Computed values

compound	symmetry	case	functional	remark	result
MgZrSn	-	(001) film, about 8 Å thick (on the ordered crystal's own axes)	GGA-PBEsol	-	lattice constant a 4.095 Å; mean distance to the nearest neighbour 2.897 Å; height between the outermost atoms 5.367 Å
I3 In1 Mn1	-	film with its surfaces parallel to the (110) planes, ~8 Å thick, indexed on the ordered crystal's axes, outermost I replaced by Br	r²SCAN	-	electron affinity 3.89 eV
Co3 Ni3 Pd2(11-20)	R3m, #160	3.8-Å-thick slab	EAM (force field)	-	surface energy 1.98 J/m²
HfZr3Au2	P4mm	(110) surface, 6.9 Å film	HSE	-	density of states within about 0.2 eV of the Fermi level 1.066 states/eV per atom
Se4 Ti5	I4/m, #87	-	r2SCAN+D3(BJ)-ATM	-	density of states within about 0.2 eV of the Fermi level 0.696 states/eV per atom
Cr3 N2	R-3c, #167	neutral chromium vacancy, 40-atom simulation cell	MS1	doubtful	largest spin moment on one atom 1.957 μB
Ba1 Cu2 Si1	C2/m, #12	-	r²SCAN	-	volume 21.2 Å³ per atom
Sc5Sn3	P63/mcm	Ge substituting for Sn, 1 in 12	r²SCAN	-	lattice constant a 8.385 Å; lattice constant c 6.081 Å; mean distance from the doped site to its 11 nearest neighbours 3.085 Å; change in volume per atom -1.150 %
Hf3 Te2	I4/mmm, #139	selenium replacing tellurium, sublattice concentration 1/10	HSEsol	-	density of states within about 0.4 eV of the Fermi level 0.381 states/eV per atom
Hf1 Ni9 Ti8	P31m, #157	-	OFR2	doubtful: it includes the strain energy of another functional's geometry	formation energy -0.37 eV per atom
Al1 Mn1 Pd6	P4/mmm, #123	-	r²SCAN	-	lattice constant a 3.897 Å; lattice constant c 7.720 Å
Ag1 F5 Fr1(100)	C2/m, #12	13.3-Å-thick slab	HSE	doubtful: it includes the strain energy of another functional's geometry	surface energy 0.08 J/m²
As2 Ca1 Pd1	P2_1/m, #11	neutral calcium vacancy, 32-atom cell, μi = μi(pure element)	PET-OMat-S (machine-learned potential)	-	formation energy 3.10 eV
ordered Mg0.5Zn0.5Pb3S4	P-1, #2	-	r²SCAN	doubtful: it includes the strain energy of another functional's geometry	formation energy -0.75 eV per atom
CaO2	Immm	(001) surface, 13.7 Å film	HSEsol	-	calculated smallest direct gap 4.111 eV
Mo2 Nb2 S10 W1	Cm, #8	nanosheet, thickness 1 layer	r2SCAN+D3(BJ)-ATM	-	work function 6.04 eV
Cu3Si2	R-3m	-	PET-OMat-S (machine-learned potential)	-	shear modulus (Hill average) 36.79 GPa; Young's modulus (Hill average) 100.4 GPa; elastic constant C11 152.1 GPa; elastic constant C12 105.0 GPa; elastic constant C13 97.48 GPa; elastic constant C33 223.5 GPa
Al4 Cu3 La2 Pt1	P-4m2, #115	thallium replacing aluminum (site 2 of 3), sublattice concentration 1/16	r²SCAN	-	lattice constant a 4.307 Å; lattice constant c 10.31 Å; mean distance from the doped site to its 4 nearest neighbours 2.655 Å; change in volume per atom 1.141 %
Ba1 F6 Ti1	Fm-3m, #225	-	r²SCAN	-	volume 22.3 Å³ per atom
Co1 Ta2	I4/mcm, #140	tungsten replacing tantalum, sublattice concentration 1/16	r²SCAN	-	substitution energy 0.38 eV
InGaNSb	Pmn21	(100) surface, 5.7 Å film	HISS	-	calculated smallest direct gap 1.683 eV
ordered In0.8Ga0.2Te(010)	Immm, #71	12.3-Å-thick slab	HSE12s	-	work function 4.47 eV
Ta2NbMo8	C2/m	(001) surface, 13.7 Å film	HSE	-	work function 3.66 eV
Pt4 Sc5 Zn1	P4/mmm, #123	-	optB88-vdW	-	density of states within about 0.2 eV of the Fermi level 0.638 states/eV per atom